PBEsol on HSE06 geometries gives an O vacancy defect in c-In<sub>2</sub>O<sub>3</sub> (charge +1, spin 1/2, about C1 symmetry, nucleus: In with 5 O at 2.11 to 2.16 Å, 4.06 Å from the atom with the most spin) (remark: probably depends on the cell's size; the isotropic part lacks core polarization) a Fermi contact hyperfine parameter a of ¹¹⁵In of 492 MHz and an anisotropic ¹¹⁵In hyperfine interaction constant b (A∥ = a + 2b) of 7.34 MHz.